Within WC, indium (In) (space group P6/mmm, No. 191) is found to have a density of electronic states g(E) within roughly 0.2 eV on either side of the Fermi level of 0.569 states/eV per atom and a mean Fermi speed of 13.16 10⁵ m/s. MoRu (space group R-3m, No. 166) (on the lattice of TaRu) was studied in r2SCAN, where its density of electronic states g(E) within roughly 0.2 eV on either side of the Fermi level equals 1.480 states/eV per atom and its mean Fermi speed equals 4.467 10⁵ m/s. Within revTPSS, Cu2NCl (space group C2) is found to have a density of electronic states g(E) within roughly 0.2 eV on either side of the Fermi level of 0.428 states/eV per atom and a mean Fermi speed of 3.687 10⁵ m/s. rutile vanadium dioxide (+2.4% biaxial strain in the (001) plane) was studied in revTPSS, where its density of electronic states g(E) within roughly 0.2 eV on either side of the Fermi level equals 0.513 states/eV per atom, its spin polarization near E<sub>F</sub> equals 99.24 % and its largest on-site spin moment equals 1.074 Bohr magnetons. NiSi2 (space group Fm-3m) (+3% uniaxial strain along [001]) was studied in PBEsol, where its density of electronic states g(E) within roughly 0.2 eV on either side of the Fermi level equals 0.297 states/eV per atom, its mean Fermi speed equals 6.624 10⁵ m/s, its total energy per atom referenced to zero strain equals 2.951 meV per atom and its longitudinal stress in uniaxial tension (+) or compression (−) equals 2.744 GPa. Within PBEsol, TiWN (space group Cmmm, No. 65) is found to have a density of electronic states g(E) within roughly 0.2 eV on either side of the Fermi level of 0.632 states/eV per atom. Within vdW-DF, PdNi<sub>3</sub>Si<sub>4</sub> (space group Pm, No. 6) is found to have a density of electronic states g(E) within roughly 0.2 eV on either side of the Fermi level of 0.277 states/eV per atom. Within rev-vdW-DF2, Ti<sub>2</sub>OTeCl<sub>2</sub> (space group Pmm2, No. 25) is found to have a density of electronic states g(E) within roughly 0.2 eV on either side of the Fermi level of 0.575 states/eV per atom. tin selenide (SnSe) (space group P4<sub>2</sub>/mmc, No. 131) was studied in r2SCAN, where its density of electronic states g(E) within roughly 0.2 eV on either side of the Fermi level equals 0.571 states/eV per atom, its mean Fermi speed equals 5.488 10⁵ m/s, its arithmetic mean of the Voigt and Reuss shear moduli equals 7.00 GPa, its Young's modulus E in the Hill approximation equals 19.67 GPa, its elastic constant C<sub>11</sub> equals 38.76 GPa and its elastic constant C<sub>12</sub> equals 17.91 GPa. Experiment gives SnSe (Pnma) a shear modulus of 9.7 GPa (ultrasonic pulse echo). Experiment gives SnSe (α, Pnma) a Young's modulus of 39 GPa. FeSbS<sub>2</sub>Te<sub>2</sub> (space group P-6m2, No. 187) was studied in PBE, where its density of electronic states g(E) within roughly 0.2 eV on either side of the Fermi level equals 0.616 states/eV per atom, its spin polarization near E<sub>F</sub> equals -11.98 % and its largest on-site spin moment equals 1.804 Bohr magnetons. Within revTPSS, TiNbRu<sub>2</sub> (space group P4/mmm, No. 123) is found to have a density of electronic states g(E) within roughly 0.2 eV on either side of the Fermi level of 0.828 states/eV per atom and a mean Fermi speed of 3.571 10⁵ m/s. Within PBEsol, HfTiVN<sub>3</sub> (space group P3m1, No. 156) (-0.8% biaxial strain in the (11-20) plane) (remark: doubtful) is found to have a density of electronic states g(E) within roughly 0.2 eV on either side of the Fermi level of 0.504 states/eV per atom. T′-La<sub>2</sub>PdO<sub>4</sub> (space group I4/mmm, No. 139) (at 4 GPa) was studied in r2SCAN (remark: doubtful), where its density of electronic states g(E) within roughly 0.2 eV on either side of the Fermi level equals 0.258 states/eV per atom. HfVP<sub>2</sub> (space group Imm2, No. 44) was studied in PBEsol, where its density of electronic states g(E) within roughly 0.2 eV on either side of the Fermi level equals 0.881 states/eV per atom, its mean Fermi speed equals 2.059 10⁵ m/s and its largest on-site spin moment equals 0.000 Bohr magnetons. Within PBEsol, Ta<sub>2</sub>TiC<sub>3</sub> (space group P-3m1, No. 164) (on the lattice of Hf2TiC3) is found to have a density of electronic states g(E) within roughly 0.2 eV on either side of the Fermi level of 0.343 states/eV per atom. Ga<sub>2</sub>AsSb (space group P-4m2, No. 115) was studied in LAK, where its density of electronic states g(E) within roughly 0.2 eV on either side of the Fermi level equals 0.361 states/eV per atom. VWCO (space group R3m, No. 160) was studied in r2SCAN+rVV10, where its density of electronic states g(E) within roughly 0.2 eV on either side of the Fermi level equals 0.439 states/eV per atom and its mean Fermi speed equals 4.516 10⁵ m/s. Within PBE, Nb<sub>3</sub>ZrN<sub>4</sub> (space group Pm-3m, No. 221) (remark: doubtful) is found to have a density of electronic states g(E) within roughly 0.2 eV on either side of the Fermi level of 0.486 states/eV per atom. Within PBEsol, silicon carbide (SiC) (space group P3m1, No. 156) is found to have a density of electronic states g(E) within roughly 0.2 eV on either side of the Fermi level of 0.206 states/eV per atom. TiPt<sub>2</sub>CoSi<sub>4</sub> (space group Pm, No. 6) (+1.5% uniaxial strain along [010], other dimensions held) was studied in PBE, where its density of electronic states g(E) within roughly 0.2 eV on either side of the Fermi level equals 0.381 states/eV per atom, its total energy per atom referenced to zero strain equals 1.937 meV per atom and its longitudinal stress in uniaxial tension (+) or compression (−) equals 3.070 GPa. Bi<sub>2</sub>RuTiO<sub>6</sub> (space group Pmm2, No. 25) was studied in LDA, where its density of electronic states g(E) within roughly 0.2 eV on either side of the Fermi level equals 0.353 states/eV per atom. Nb (space group Fm-3m) was studied in rSCAN, where its density of electronic states g(E) within roughly 0.2 eV on either side of the Fermi level equals 1.385 states/eV per atom. Within optB88-vdW, Co<sub>2</sub>Cu<sub>2</sub>Al (space group Imm2, No. 44) (-1% uniaxial strain along [100]) is found to have a density of electronic states g(E) within roughly 0.2 eV on either side of the Fermi level of 0.661 states/eV per atom, a spin polarization near E<sub>F</sub> of -36.39 % and a largest on-site spin moment of 1.395 Bohr magnetons. IrCu (space group P-6m2, No. 187) was studied in LDA, where its density of electronic states g(E) within roughly 0.2 eV on either side of the Fermi level equals 1.144 states/eV per atom and its mean Fermi speed equals 3.069 10⁵ m/s.